Si, vacancy paired with interstitial F, charge 0, spin 1/2, about Cs symmetry, nucleus: Si with 4 Si at 2.35 to 2.36 Å, 3.72 Å from the atom with the most spin
functional: PBEsol on HSE06 geometries
remark: the isotropic part lacks core polarization
isotropic hyperfine constant a(²⁹Si): -29.1 MHz
²⁹Si dipolar hyperfine coupling T (A∥ = a$_{iso}$ + 2T): -3.83 MHz